Computed values

Crystal  Case  Method  Remark  Result
initially adsorbate-free TiN(100) slab with Cl added at an areal density of 8.4 nm⁻²  recoil ejection of Cl from the surface, outermost Cl atom with 1 Cl-Ti bond to the surface, recoil along the outward surface normal, 0.71 nm² cell, 0 K  r²SCAN+rVV10 on r²SCAN geometries  not checked against measurements  unrelaxed binding energy of Cl (cost of removal as a neutral atom, all atoms fixed) 3.79 eV
a-Si$_3$N$_4$ with F and NH (rearranged structure)  recoil ejection of H from the surface, outermost H atom with 1 H-N bond to the surface, recoil along the outward surface normal, 1.16 nm² cell, 0 K  HSE06 on r²SCAN geometries  not checked against measurements; a learned potential made the glass  unrelaxed binding energy of H (cost of removal as a neutral atom, all atoms fixed) 5.16 eV